[r²SCAN] Ba3InGa2O8 in C2/m: effective density of valence states at 300 K = 3.5e+20 per cm³, distance to the next valence band of its spin = 0.00 eV, distance to the valence top of the other spin = 0.02 eV
[r²SCAN+rVV10] Tl2Pu2TiS6 in C2/m: effective density of valence states at 300 K = 2.6e+19 per cm³, distance to the next valence band of its spin = 0.15 eV, distance to the valence top of the other spin = 0.87 eV
[r²SCAN+rVV10] K2LiGdCl6 (potassium lithium gadolinium chloride) in No. 225: effective density of valence states at 300 K = 5.5e+20 per cm³, distance to the next valence band of its spin = 0.00 eV, distance to the valence top of the other spin = 0.00 eV
[r²SCAN+U] Ni2V3W(PO4)6 in P1: effective density of valence states at 300 K = 5.8e+20 per cm³, distance to the next valence band of its spin = 0.13 eV, distance to the valence top of the other spin = 0.06 eV